With BEEF-vdW, we obtain for the (100) surface of Fe7Ir (I4/mmm) (10.1 Å film) a mean density of states in a window of roughly ±0.2 eV centred on E_F of 0.840 states/eV per atom, a spin polarization near E_F of -26.60 % and a maximum local spin moment of 2.823 Bohr magnetons.
With MS2, we obtain for B2Al3N5 (Imm2, No. 44) (remark: doubtful: it includes the strain energy of another functional's geometry) a formation energy per atom of -1.12 eV atom⁻¹.
Calculations on a neutral aluminum-on-titanium antisite (next to 8 Al, 1 Ta and 3 Ti) in Ti5TaAl6 (Cmmm, No. 65) (relative to the pure elements, supercell of 36 atoms) with r2SCAN+SOC yield an E_form of 0.34 eV.
Calculations on a neutral Al-on-Ga antisite in BeGaAlTe4 (I-4) (35-atom cell, from the pure elements) with PET-OMat-S (machine-learned potential) yield an E_form of -0.28 eV.
Calculations on the (110) surface of Ta3MoN4 (P2/m) (12.5 Å film) with DFT-PBEsol yield an average nearest-neighbour interatomic distance of 2.153 Å, a film thickness measured between the outermost atomic centers of 11.26 Å and a shortest nearest-neighbor distance of 2.076 Å.
With DFT-r2SCAN, we obtain for the (100) surface of K2CaSn2S4 (C2/m, No. 12) (19.5 Å thick film) a surface energy σ of 0.29 J/m².
Calculations on the (101) surface of MgSc4Ag5 (P4/mmm, No. 123) (9.8 Å thick film) with DFT-r2SCAN yield a WF of 3.58 eV.
With mBEEF, we obtain for Sn substituting for Bi in Mg2ScBiO6 (R3) (1 in 4) a net spin magnetic moment per cell of 1 Bohr magnetons and a maximum local spin moment of 0.136 Bohr magnetons.
With N12, we obtain for platinum on the ruthenium site in LaYRu4 (F-43m, No. 216) (1 of 16 replaced) a mean density of states in a window of roughly ±0.4 eV centred on E_F of 1.280 states/eV per atom.
With DFT-HSE06, we obtain for the (001) surface of NiHfAs2 (Pnma, No. 62) (13.0 Å thick film) a computed band gap of 0.00 eV.
Calculations on Mg3GeSi4N8 (C2, No. 5) with DFT-r2SCAN yield a lattice constant a of 6.620 Å, a lattice parameter b of 7.914 Å and a c-axis length of 6.693 Å.
Calculations on a neutral Ba-on-Al antisite in BaMnAl3 (Pm-3m) (40-atom cell, from the pure elements) with PET-OMat-S (machine-learned potential) yield an E_form of 2.82 eV.
With PET-MAD-S 1.6 (machine-learned potential), we obtain for ordered Mg1.5Zn0.5AgF5 (Cm, No. 8) a bulk modulus K of 75 GPa.
With DFT-r2SCAN, we obtain for the (100) surface of YbCuAs2 (P4/nmm, No. 129) (7.8 Å thick film) (remark: doubtful) a mean density of states in a window of roughly ±0.2 eV centred on E_F of 1.699 states/eV per atom.
With Hartree-Fock, we obtain for nitrogen on the oxygen site (site 8 of 8) in ordered Mg0.25Zn0.75WO4 (P2, No. 3) (1 of 32 replaced) a net spin magnetic moment per cell of 1 Bohr magnetons and a maximum local spin moment of 0.764 Bohr magnetons.
With DFT-PBEsol, we obtain for LiSc4AgZn2 (C2/m, No. 12) a mean density of states in a window of roughly ±0.4 eV centred on E_F of 1.028 states/eV per atom.
With DFT-HSE06, we obtain for Sc3BiSe4S2 (P2_1/m, No. 11) a computed band gap of 2.04 eV.
Calculations on the (110) surface of PdNi4 (I4/m, No. 87) (12.0 Å thick film) with EAM (force field) yield a surface energy σ of 2.03 J/m².
With r2SCAN+rVV10, we obtain for a neutral fluorine interstitial defect in SrCoAsO6 (P312, No. 149) (relative to the pure elements, supercell of 27 atoms) an E_form of -1.57 eV.
Calculations on a (100) film of SrScIn (about 7 Å thick (on the ordered crystal's own axes), with Sn for the outermost In) with DFT-PBEsol yield a computed band gap of 0.00 eV.
Calculations on the (110) surface of LaYAgZn (F-43m, No. 216) (10.3 Å thick film) with HSEsol yield a WF of 3.22 eV.
Calculations on the (100) surface of ordered Mg0.4Cd0.6S0.2Te0.8 (Imm2, No. 44) (9.0 Å thick film) with DFT-HSE06 yield an average nearest-neighbour interatomic distance of 2.643 Å, a film thickness measured between the outermost atomic centers of 7.433 Å and a shortest nearest-neighbor distance of 2.373 Å.
Calculations on the (101) surface of Ti2Ge (I4/mcm, No. 140) (3.9 Å thick film) with HISS (remark: doubtful: it includes the strain energy of another functional's geometry) yield a surface energy σ of 2.03 J/m².
With DFT-PBEsol, we obtain for Zr3Se2 (I4/mmm, No. 139) a bulk modulus K of 75 GPa.